DFT results

DFT (PBEsol) run on SrLaTi2O6 (P4/mmm) finished: density of states within about 0.4 eV of the Fermi level = 0.261 states/eV per atom
DFT (r2SCAN) run on tetragonal RhAg₃Zn₄ (#123), (1 1 0) face, film 8.6 angstroms in thickness (remark: doubtful) finished: density of states within about 0.2 eV of the Fermi level = 0.409 states/eV per atom
DFT (r2SCAN) run on Hf6CN5 (C2/m), (100) surface, 13.5 Å film finished: density of states within about 0.2 eV of the Fermi level = 0.259 states/eV per atom
PET-MAD-S 1.6 (machine-learned potential) run on monoclinic PdNb₂Se₂S₄ (#12) (remark: doubtful: it includes the strain energy of another functional's geometry) finished: energy of mixing from PdNb2S6 and PdNb2Se6 in the C2/m structure = -5.665 meV/atom
optPBE-vdW run on monoclinic CuIn₃ (#11), (1 1 0) face, film 10.6 angstroms in thickness (remark: doubtful) finished: density of states within about 0.2 eV of the Fermi level = 0.411 states/eV per atom
hybrid DFT (HSE06) run on tetragonal Y₂ScGe₂ (#127) finished: density of states within about 0.2 eV of the Fermi level = 0.570 states/eV per atom
DFT (PBEsol) run on rhombohedral SrPdZnGa (#160) finished: density of states within about 0.4 eV of the Fermi level = 0.465 states/eV per atom
HSEsol run on tetragonal YAuCuSi₂ (#119), (1 0 0) face, film 8.1 angstroms in thickness (remark: doubtful: it includes the strain energy of another functional's geometry) finished: surface energy = 1.70 J/m2
PET-MAD-S 1.6 (machine-learned potential) run on β-tungsten disilicide, substitutional Y on the W site (YW), on 1 of 9 sublattice sites finished: substitution energy = 1.50 eV
SOGGA run on trigonal CsYCdBr₆ (#149), (112̄0) face, film 14.3 angstroms in thickness finished: ionization energy = 6.75 eV
DFT (PBEsol) run on tetragonal Sc₂SbO₂ (#139) finished: density of states within about 0.4 eV of the Fermi level = 0.129 states/eV per atom
DFT (r2SCAN) run on trigonal Sc₆PtTe₂ (#157), neutral antisite Pt on the Sc sublattice (PtSc) (11-fold site), 27-atom supercell finished: mean outward shift of the defect site's first shell of neighbours = -0.047 Å, largest shift of a host atom = 0.663 Å